Simulation summary

At the r²SCAN-D4//ωB97X-D3(BJ) level, the gas-phase dissociative electron attachment e⁻ + BiF4 → BiF3 + F⁻ (remark: not checked against measurements) shows a thermochemical onset at 0 K of -2.02 eV. According to r²SCAN+rVV10, a Br atom (in Br2Si; bonded to Si, and to Ir of the surface) of reacted SiBr4 (split into Br2Si (on Ir) and 2 × Br (on Ir)) on Ir(111) (clean surface) (coverage 0.98 per nm²) (remark: other products may be lower) has a length of the Br–Si bond of 2.37 Å, a r(Br_ads–Ir_surf) of 2.62 Å and a height relative to the topmost heavy atom of the surface before adsorption of 2.7 Å. According to HSE06 + Boltzmann transport with a constant mean free path, Nb3Rh (space group Pm-3n) (r2SCAN structure) (remark: the same calculation in r2SCAN missed its lab check) has a Hall carrier density at 295 K from the absolute value of the average Hall coefficient of 4.93 ×10²² cm⁻³ and a Hall mobility per nm of mean free path at 295 K of 0.812 cm2/V·s. According to CCSD(T)//ωB97X-D3(BJ), the gas-phase dissociation InMe2(SMe) → InMe2 + SMe (remark: not checked against measurements) has a bond dissociation energy at 0 K of 3.17 eV. At the transition-state theory on ωB97M-V//r²SCAN+rVV10 level, the reaction O-H* + Ru(chd)(CO)3 → O-Ru(CO)3(chd·H)* (Ru(chd)(CO)3 = tricarbonyl(1,3-cyclohexadiene)ruthenium) at a full inhibitor layer of bis(dimethylamino)dimethylsilane (bound by SiMe2(NMe2)2 + H* → SiC4H12N* + C2H7N; 0.7 per nm²) on methylated amorphous SiO2 with 2.8 × 10¹⁴ Si-CH3/cm² and 1.4 × 10¹⁴ OH/cm² (SiOCH model) (1.45 nm² cell, gas at 10 Pa) (remark: not checked against measurements; from a constrained structure, not a true saddle; one patch of a glass that a learned potential made; the slab may have a lower form; with estimated vibrations) shows a log10 of the first-order rate constant for reaction of the adsorbed species, in s⁻¹, at 250 °C of -20.6. According to B3LYP-D4/C-PCM, the third transition state in the aqueous cleavage of the Si-O bond of SiF3-OB(OH)3⁻ (a cluster model of borosilicate glass) by HF with H3O⁺ (3 further explicit waters, etchant at 1 mol/L, its parts already together, associative path; at this point: Si-O forms) has a Si–O distance to the leaving group of 1.747 Å, an unsigned wavenumber of the imaginary mode of 72 cm⁻¹, a forming Si–O bond distance of 3.151 Å and a ∠(forming bond, bond to LG) of 74 degrees. According to HSE06 hybrid DFT, Nb on Hf's site next to a vacancy of O in monoclinic HfO2 (space group P21/c) (on the O site with 4 Hf neighbours at a mean 2.20 Å, net spin 1 μB at charge -2 and 2 μB at charge -3, in a metastable form at charge -3) (remark: one charge would lose its carrier to a band; such values missed their lab check) has a lattice relaxation energy in charge state -2, starting from the relaxed structure of charge state -3 of 0.82 eV, a HR factor, q = -2, starting at the q = -3 geometry of 23, an energy of the effective phonon mode at charge -2, 1D configuration coordinate for the -2/-3 transition of 27 meV and an energy of the effective phonon mode at charge -3, 1D configuration coordinate for the -2/-3 transition of 26 meV. According to optB88-vdW//r²SCAN+rVV10, the reaction MoCl5 → MoCl4* + Cl* at a full inhibitor layer of methanethiol (bound by MeSH → CH3S* + ½ H2; 6.2 per nm²) on bare TiN(100) (1.78 nm² cell) (remark: not checked against measurements; the top may be a constrained point on the way into the layer) has a ΔE_TS (vs. separated reactants) of -1.08 eV and a change in transition-state energy on inhibition, inhibited minus uninhibited, most favourable site on each surface of 3.99 eV. According to transition-state theory on r²SCAN+rVV10, the etch step *RhF2 + *F → RhF3(g) (the Rh is an adatom, and takes F from the terrace) on Rh(111) + 9.1 F nm⁻² (terrace) (0.99 nm² cell) (remark: not checked against measurements; a higher saddle may lie on the way; r2SCAN+rVV10's magnetism here may be an artefact; the products lie above the transition state) has a lg(k/s⁻¹) for passage over the barrier at 25 °C of 10.4, a lg(k/s⁻¹) for passage over the barrier at 250 °C of 11.3 and a lg(k/s⁻¹) for passage over the barrier at 600 °C of 11.7. At the HSE06 ΔSCF on r²SCAN geometries level, a Ga atom (with a share of the trapped electrons; neighbours O at 1.90 and 1.95 Å; H at 1.68 Å; nearest metal Ga at 2.47 Å; 1.2 Å from the defect) at an O vacancy holding one H (charge -1; as H on metal; the missing O was bonded to 4 Ga; nearest metals Ga at 1.2 Å, Ga at 1.5 Å, Ga at 3.2 Å, Ga at 3.4 Å and Ga at 3.4 Å) in amorphous Ga2O3 (remark: not checked against measurements; a learned potential made the glass; metals trap two of the electrons, and in HSE06 such forms are almost never as stable as charge +1; without the cell's charged background, about 0.2 eV higher per unit of positive charge) shows a ΔE_B(Ga 2p) with respect to the pristine-film Ga average of -0.02 eV. At the DFT (PBEsol) level, scandium on Al sites in the Al3Sc(111) / N-terminated WC-type TaN(0001) coincidence interface (one antisite atom per 0.87 nm², matched at 1:4 surface cells, rotated by 0°, TaN strained by -1.6% and -1.6%) (remark: not checked against measurements; an idealized interface, with no sites tried inside the TaN) shows a lowest segregation energy, referenced to a substitutional site in bulk Al3Sc (negative values favour segregation) of -1.71 eV. According to rev-vdW-DF2, the reaction RuCp2(g) + [AlH(CH3)2]3(g) → RuAl(s) + 2 Al(CH3)3(g) + 2 CpH(g) + 1/2 H2(g) (remark: this method missed its lab check, putting depositions too far uphill) has a ΔE_rxn (electronic) of 0.02 eV, a Gibbs free energy change at 200 °C for gaseous reactants and products each at 1 bar of -1.93 eV, a Gibbs free energy change at 300 °C for gaseous reactants and products each at 1 bar of -2.33 eV and a Gibbs free energy change at 400 °C for gaseous reactants and products each at 1 bar of -2.72 eV. According to ωB97M-V/C-PCM//B3LYP-D4, the aqueous cleavage of the In-N bond of In(OH)2(H2O)-NHIn(OH)2(H2O) (a cluster model of InN) by H2O2 (keeping its O-O bond) (3 further explicit waters, etchant at 1 mol/L, a path on which the metal first binds the new group) (remark: this method missed its lab check; the change with temperature is unreliable; the metal has fewer neighbors than in many solids, so may react far more easily than its film; the metal may hold too few waters; ωB97M-V's barriers on metals are below measured ones; forms with a further bridge, which can be much lower, were left out) has a log10 of the per-bond transition state theory rate in s⁻¹ at 80 °C in 1 M etchant of 1.5. According to r²SCAN-D4//ωB97X-D3(BJ), cleavage of the Al(CF3)–CF3 bond in gas-phase Al(CF3)2 (remark: not checked against measurements) has a bond dissociation energy at 0 K of 1.76 eV. At the harmonic transition-state theory on RPBE//rev-vdW-DF2 level, bond scission in SiHN(CH3)2* to give N(CH3)2* and SiH* on ZrSi2(021) with Si termination (axis convention c < a < b) shows a log10 of the forward rate constant in s⁻¹ at 200 °C of 5.6, a log10 of the forward rate constant in s⁻¹ at 300 °C of 6.8, a log10 of the forward rate constant in s⁻¹ at 400 °C of 7.6 and a log10 of the site-normalized backward rate constant in s⁻¹ at unit coverages, 300 °C of 3.9. At the DFT (PBEsol) level, an isolated Bi adatom on H-passivated Si(111) with one H per top-layer Si atom (unreacted with the surface) (remark: the same calculation in r2SCAN+rVV10 missed its lab check; rests on an intact structure that is metastable against reacting with the surface) shows an energy released on adsorbing a free atom from vacuum (positive if exothermic) of 0.15 eV.